| Compound | Space group | Case | Theory | Result |
|---|---|---|---|---|
| BiSbSTe2 | Cm | +2% uniaxial strain along [010] | r2SCAN+D3(BJ) | lattice parameter a 20.15 Å; cell length b 4.284 Å; length of lattice vector c 7.263 Å; density 6.608 g/cm³; mean nearest-neighbour distance 2.898 Å; min. Te–1NN distance 2.919 Å |
| NbPdGa | No. 42 | - | r2SCAN | lattice parameter a 4.108 Å; cell length b 4.111 Å; length of lattice vector c 11.01 Å; density 9.607 g/cm³; mean nearest-neighbour distance 2.668 Å; average nearest-neighbor distance around Nb (CN = 12) 2.856 Å |